Calculated properties

4H-SiC [P63mc], Ge on Si's site next to a vacancy of Si, in the lowest form on its migration path | HSE (remark: a rival form or path lies close; the pair may not be bound; not checked against measurements) | relaxation volume of the defect with charge -2, electron chemical potential at the VBM: 6.6 Å³ | relaxation volume of the defect with charge -2, electron chemical potential at the CBM: 5.8 Å³